Simulation summary

compound, symmetry, system, experiment, method, remark, surface energy σ [J/m^2]
RbSO2F (rubidium fluorosulfite), P2_1/m, "(001) surface plane, 20.4 Å slab", -, GGA-PBEsol, -, 0.07
PdIr, R-3m, "(10-11) surface, 4.7 Å film", -, PET-OMAD-S (machine-learned potential), -, 2.16
Heusler TiCo2Sn, Fm-3m, "(110) surface, 6.4 Å film", -, r²SCAN, doubtful: it includes the strain energy of another functional's geometry, 2.03
RhNiAs(100) surface, P4/nmm, 3.6 Å slab, -, GGA-PBEsol, -, 1.64
InBP2(11-20) surface, R3m, 5.4 Å slab, -, PET-MAD-S 1.6 (machine-learned potential), -, 0.33
AuIn2Sn2(010) surface, Fmm2, 9.7 Å slab, -, GGA-PBEsol, -, 0.45
Li3Ag(110) surface, Fm-3m, 11.3 Å slab, -, PET-OMat-S (machine-learned potential), -, 0.55
SiC (carborundum), C2/m, "(100) surface plane, 10.0 Å slab", "SiC (hexagonal, P63mc): mean surface energy = 3 J/m²", GGA-PBEsol, -, 1.41
La4Y2O9(100) surface, C2/m, 13.5 Å slab, -, GGA-PBE, -, 1.26
Ni2AlAs, Pmc21, "(010) surface, 17.0 Å film", -, GGA-PBE, -, 1.02
In5N4As(100) surface, Imm2, 3.7 Å slab, -, SevenNet-l3i5 (machine-learned potential), -, 0.62
corundum-type dititanium trioxide(0001) surface, -, 4.7 Å slab, -, PET-OMat-S (machine-learned potential), -, 1.09
WMo2C3(11-20) surface, P-6m2, 8.6 Å slab, -, LDA, -, 4.08
AuAg2(10-11) surface, P-3m1, 9.6 Å slab, -, EAM (force field), -, 0.92
cerussite (PbCO3), Pnma, "(001) surface, 17.1 Å film", -, SCAN, doubtful: it includes the strain energy of another functional's geometry, 0.34
WN2 (tungsten dinitride), P6_3/mmc, "(11-20) surface plane, 5.8 Å slab", -, GGA-PBEsol, -, 3.63
fluorite-type Al2Cu(110) surface, -, 6.1 Å slab, -, MACE-MPA-0 (machine-learned potential), -, 1.13
rock-salt SrSe, Fm-3m, "(110) surface, 8.8 Å film", -, SevenNet-l3i5 (machine-learned potential), -, 0.68
Ni2GeSi(010) surface, Pmc2_1, 11.2 Å slab, -, LDA, -, 2.41
monoclinic zirconium(IV) oxide(100) surface, -, 15.2 Å slab, "ZrO2 (monoclinic, P21/c): mean surface energy = 2.9 J/m² (surface enthalpy, hydrated surface, averaged over facets, calorimetry on nanoparticles)", GGA-PBE, doubtful: it includes the strain energy of another functional's geometry, 1.44
1T-platinum ditelluride(11-20) surface, -, 8.1 Å slab, -, MACE-MPA-0 (machine-learned potential), -, 0.67
In3Ga2As5, Cm, "(010) surface, 6.4 Å film", -, PET-OMAD-S (machine-learned potential), -, 0.57
rock-salt HfC, Fm-3m, "(110) surface, 8.1 Å film", "HfC (phase not stated): mean surface energy = 1.825 J/m² (1773 K, multiphase equilibrium)", GGA-PBE, doubtful: it includes the strain energy of another functional's geometry, 3.71
ZrTaC2(110) surface, P4/mmm, 4.6 Å slab, -, MACE-MPA-0 (machine-learned potential), -, 2.02